{"formula": "KCu3P3O8F6", "sg": "C2/c", "xc": "r2SCAN", "energy above the hull (EAH) [meV/atom]": 22, "E_coh [eV/atom]": 4.58, "volumetric mass density [g cm⁻³]": 3.41}